Crystal  Case  Method  Remark  Electronic energy change of the reaction, ΔE [eV]  Reaction Gibbs energy at 200 °C with all gaseous species at partial pressures of 1 bar [eV]  Reaction Gibbs energy at 300 °C with all gaseous species at partial pressures of 1 bar [eV]  Reaction Gibbs energy at 400 °C with all gaseous species at partial pressures of 1 bar [eV]
the reaction Ni(acac)2(g) + CH3CH2OH(g) → Ni(s) + 2 Hacac(g) + CH2CHOH(g)  Hacac: acetylacetone (enol), acac: acetylacetonate  r2SCAN+rVV10//rev-vdW-DF2  this method missed its lab check, putting depositions too far uphill  1.07  0.05  -0.13  -0.31
reaction Rh(acac)(cod)(g) → Rh(s) + cod(g) + 4/5 Hacac(g) + 3/10 C2H2(g) + 2/5 CO(g)  Hacac: acetylacetone (enol), acac: acetylacetonate, cod: 1,5-cyclooctadiene  rev-vdW-DF2  this method missed its lab check, putting depositions too far uphill  1.33  -0.09  -0.37  -0.64